First-principles data

β-Si₃N₄(0001) with 6.0 NH₂/nm² and 6.0 NH/nm², band of the symmetric N-H stretch of hydrogen-bonded NH2 bonded to Si (the higher in wavenumber of 2 such; 2 modes per cell) at the reacting site after the step N-MoF5* + NH3 → N-MoF4(NH2)* + HF (earlier: MoF6 binds at N-H and loses F as HF; one surface proton had also moved), cell covering 1.5 square nanometres by r2SCAN+rVV10 (remark: the product may have lower forms) -> d_HB(H···F/N) 2.26 Å